Computed values

With r²SCAN, we obtain for GaP₂Sc₆Se₃ in No. 12 a shear modulus of 55.4 GPa, a Young's modulus of 137 GPa, a Poisson ratio of 0.24, a density of 4.41 g/cm³, a hydrostatic bulk modulus of 87.2 GPa and a universal anisotropy index of 0.55. Calculations on ScMg2Ag in F-43m with r²SCAN yield a shear modulus of 32.9 GPa, a Young's modulus of 83.7 GPa, a Poisson ratio of 0.27, a density of 4.17 g/cm³, a hydrostatic bulk modulus of 60.8 GPa and a universal anisotropy index of 2.6. Calculations on CrGeTe₃ in No. 148 with r2SCAN+rVV10 yield a shear modulus of 18.9 GPa, a Young's modulus of 46.9 GPa, a Poisson ratio of 0.24, a density of 5.95 g/cm³, a hydrostatic bulk modulus of 24.7 GPa and a universal anisotropy index of 3.5. Experimentally, it has a density of 6.091 g/cm³ (trigonal, 293 K, calculated from X-ray cell) and a bulk modulus of 48 GPa (298 K, Birch-Murnaghan fit with pressure derivative 4, high-pressure XRD). Calculations on La₃O₇Sb in No. 2 with r²SCAN yield a shear modulus of 64.4 GPa, a Young's modulus of 168 GPa, a Poisson ratio of 0.30, a density of 6.41 g/cm³, a hydrostatic bulk modulus of 141 GPa and a universal anisotropy index of 0.16. Calculations on GaNb₅Sn₂ in No. 140 with r²SCAN yield a shear modulus of 84.4 GPa, a Young's modulus of 217 GPa, a Poisson ratio of 0.29, a density of 8.73 g/cm³, a hydrostatic bulk modulus of 168 GPa and a universal anisotropy index of 0.21. Calculations on Ca2MgAl2Si3O12 in P-1 with r²SCAN yield a shear modulus of 80.3 GPa, a Young's modulus of 200 GPa, a Poisson ratio of 0.25, a density of 3.36 g/cm³, a hydrostatic bulk modulus of 128 GPa and a universal anisotropy index of 0.27. Calculations on BGa₂LaRu₂ in No. 123 with r²SCAN yield a shear modulus of 101 GPa, a Young's modulus of 247 GPa, a Poisson ratio of 0.22, a density of 8.23 g/cm³, a hydrostatic bulk modulus of 143 GPa and a universal anisotropy index of 0.30. With r2SCAN+U, we obtain for MgMnO₄Zn₂ in No. 121 a shear modulus of 38.4 GPa, a Young's modulus of 105 GPa, a Poisson ratio of 0.37, a density of 4.67 g/cm³, a hydrostatic bulk modulus of 135 GPa and a universal anisotropy index of 1.9.